Cu2HgSiS4 (space group Pmn21) by HSE06 → calculated largest gap near EF 1.662 eV, calculated ε(lowest unoccupied) − ε(highest occupied) 1.662 eV
orthorhombic Ir7Co3Fe2 (space group Cmmm) by PET-OMat-S (machine-learned potential) → volume per atom 13.2 Å^3/atom
HfSn2SiO8 (space group Immm) by r2SCAN → average bond length from Hf to its 6 closest atoms 2.065 angstrom
monoclinic Ga6InP2As5 (space group Cm) by HSE06 → calculated largest gap near EF 1.509 eV, calculated ε(lowest unoccupied) − ε(highest occupied) 1.509 eV
tetragonal Pt2Zr2Sr (space group I4/mmm), neutral interstitial Zr (Zr_{i}), 25-atom cell by r2SCAN (remark: doubtful: the average over energy may be far from the value at the Fermi level itself, and can even change the other way) → mean density of states in a window of roughly ±0.4 eV centred on EF 0.602 states/eV per atom
tetragonal zinc titanium nitride (space group I-42d), neutral Zn monovacancy (V_{Zn}), 40-atom cell by WC → net spin magnetisation per cell 2 Bohr magnetons, largest atomic spin magnetic moment 0.174 Bohr magnetons
triclinic Al7Cu (space group P1) by TM → mean density of states in a window of roughly ±0.4 eV centred on EF 0.356 states/eV per atom
triclinic Al7Ru4Sb (space group P-1), close pair by PBEsol (remark: doubtful: the cells may differ in a second way, such as a distortion that only some of them made, so their differences needn't come from the stated change) → pair interaction energy E_int (negative values indicate attraction) -0.274 eV
NiAs-type TiSe (space group P63/mmc) by r2SCAN → a 3.427 angstrom, unit cell dimension c 6.747 angstrom [expt.: a = 3.56, c = 6.22 Å (NiAs type (B8))]
tetragonal SnPbSe2 (space group P4/nmm), (101) slab, 8.0 Å film by PBEsol → VBM depth below vacuum 4.35 eV
tetragonal Cu4Ag2Ni (space group I4mm), (100) slab, 5.5 Å film by LDA → mean density of states in a window of roughly ±0.2 eV centred on EF 0.541 states/eV per atom
orthorhombic Co2Rh2Mo3Ta (space group Fmm2) by PBEsol → average bond length from Ta to its 12 closest atoms 2.702 angstrom
tetragonal AgAuSc (space group P4/nmm), (100) slab, 7.0 Å film by optB88-vdW → workfunction 4.00 eV
cubic AlFeCrW (space group F-43m), Si replacing Al (Si_{Al}), 1 in 8 by BEEF-vdW (remark: doubtful: it includes the strain energy of another functional's geometry) → substitution energy -0.22 eV
In4P3As (space group P-4m2), neutral In vacancy (next to 4 P), 32-atom cell, from the pure elements by r2SCAN → E_f 4.71 eV
monoclinic Al2GaAu3 (space group P21/m), neutral Au monovacancy (V_{Au}) (next to 3 Al, 3 Au and 3 Ga), 24-atom cell by HSE06 → mean density of states in a window of roughly ±0.4 eV centred on EF 0.246 states/eV per atom
triclinic RhLa2CaS2O4 (space group P-1) by r2SCAN → mean density of states in a window of roughly ±0.4 eV centred on EF 0.223 states/eV per atom, near-EF spin polarization -66.92 %, largest atomic spin magnetic moment 0.576 Bohr magnetons
TiCu3AgAl (space group Amm2) by PBEsol → E_f -0.15 eV/atom
Hf2CSi (space group P63/mmc) by PBEsol (remark: without LO-TO splitting) → highest optical phonon frequency at Γ 597 1/cm
orthorhombic Zn4As2Se (space group Cmcm) by SG4 → calculated largest gap near EF 0.310 eV, calculated ε(lowest unoccupied) − ε(highest occupied) 0.310 eV
V4CrMn (space group P4/mmm), (110) surface, 4.1 Å film by HSE06 (remark: doubtful: it includes the strain energy of another functional's geometry) → surface formation energy 3.27 J/m²
tetragonal strontium molybdate, Co replacing Mo (Co_{Mo}), 12.5% Co by HSE06 (remark: doubtful: the run may have ended in a false, metastable or unconverged electronic or spin state) → calculated largest gap near EF 2.004 eV, calculated ε(lowest unoccupied) − ε(highest occupied) 2.004 eV, net spin magnetisation per cell 1 Bohr magnetons, largest atomic spin magnetic moment 0.554 Bohr magnetons
tetragonal AlCoY2 (space group P4/mmm), (110) slab, 7.2 Å film by PBEsol → calculated energy band gap 0.00 eV
monoclinic AlIn3Sc2N6 (space group Cm), neutral interstitial N (N_{i}), 24-atom cell by HSE06 → calculated largest gap near EF 1.282 eV, calculated ε(lowest unoccupied) − ε(highest occupied) 1.282 eV, net spin magnetisation per cell 0.998 Bohr magnetons, largest atomic spin magnetic moment 0.272 Bohr magnetons
Cm3CdO4 (space group Pm-3m) by HSE06 (remark: not the ground state) → aggregate shear-wave velocity VS 1.880 km/s, θD from the mean sound velocity 252.2 K
ZrPd6Au2 (space group C2/m) by TASK → mean density of states in a window of roughly ±0.2 eV centred on EF 0.339 states/eV per atom
W2Fe3Al2 (space group R3m), Co substituting for Fe (site 3 of 3), 1 in 12 by PBEsol (remark: doubtful: the moment doesn't fit the electron count, so bands are partly filled on this k-mesh) → net spin magnetisation per cell 0.778 Bohr magnetons, largest atomic spin magnetic moment 0.525 Bohr magnetons
MnCoSi2 (space group P4/mmm), neutral Co-on-Mn antisite, 32-atom cell, from the pure elements by SOGGA (remark: doubtful: it includes the strain energy of another functional's geometry) → E_f 0.29 eV
LaPdNi3B (space group P6/mmm), Co substituting for Ni, 1 in 18 by r2SCAN → mean density of states in a window of roughly ±0.4 eV centred on EF 0.428 states/eV per atom
Nb4Au (space group C2/m), (001) surface, 21.7 Å film by r2SCAN → surface formation energy 2.20 J/m²
orthorhombic AlCoMnB2 (space group Amm2), (010) slab, 8.7 Å film by PBEsol → mean density of states in a window of roughly ±0.2 eV centred on EF 0.689 states/eV per atom
tetragonal NiPd4Fe3 (space group I4/mmm) by PBEsol+DMFT → highest long-lived on-site d-electron moment in the paramagnetic (PM) phase 2.823 Bohr magnetons, instantaneous d-shell moment (maximum over sites) 2.955 Bohr magnetons